Simulation summary

DFT (PBE) gives a neutral Ni vacancy (site 2 of 3) in Fe3CoNi8 (Cmmm) (24-atom cell) a mean outward shift of the defect site's first shell of neighbours of -0.022 Å and a largest shift of a host atom of 0.077 Å.
DFT (PBE) predicts that the (001) surface of Ru2GeSi (P21) (9.7 Å film) has a work function of 4.5 eV.
vdW-DF predicts that the GaScAlN3(1 1 0) surface (I4mm) (film thickness 6.5 Å) has an ionization potential of 4.1 eV.
DFT (PBEsol) gives the GeSi2N4(0 1 0) surface (P21/m) (film thickness 7.4 Å) a mean distance to the nearest neighbour of 1.708 Å, a distance between the film's outermost nuclei of 6.515 Å and a shortest distance between two atoms of 1.610 Å.
DFT (PBEsol) gives a (110) film of Li2AgCd (about 9 Å thick, with Cu for the outermost Ag) a density of states within about 0.2 eV of the Fermi level of 0.532 states/eV per atom.
DFT (PBE) gives TiTaMoSi6 (P2) a density of states within about 0.4 eV of the Fermi level of 0.322 states/eV per atom.
PBE0 predicts that pyrochlore lanthanum zirconate has a calculated band gap of 6.3 eV.
HSE06@PBE predicts that the Y2TeO6(10-11) surface (R-3) (film thickness 4.9 Å) has an electron affinity of 2.4 eV.